formula, space group, theory, mean atomic volume [Å³ per atom]
orthorhombic AgBr4CsK, Cmcm, r²SCAN+rVV10, 34.4
tetragonal IrNiSb, P4/nmm, DFT (r2SCAN), 15.4
rhombohedral Co3RuSb12, R-3, DFT (r2SCAN), 23.8
triclinic C16H13IN2O, P-1, r²SCAN+rVV10, 10.2